DFT results

## LaLuO3 [P3m1]
DFT (PBEsol) results
remark: doubtful
electron effective mass m*: 1.15 mₑ

## Ta$_{2}$W$_{3}$CN$_{4}$ [I4/mmm]
DFT (PBEsol) results
density ρ: 15.47 g/cm³
mean nearest-neighbour (NN) spacing: 2.135 Å
lattice parameter a: 2.927 Å
length of lattice vector c: 24.59 Å
mean distance d$_{avg}$ of the 6 nearest atoms from the W site: 2.250 Å

## Al$_{2}$Co [I4/mmm]
MACE-MPA-0 (machine-learned potential) results
G$_{Hill}$: 60.85 GPa
VRH Young's modulus: 161.5 GPa
Poisson's ratio (Voigt–Reuss–Hill average): 0.327

## InGaAlSb$_{3}$ [P3m1]
DFT (PBEsol) results
formation energy per atom: -0.08 eV atom⁻¹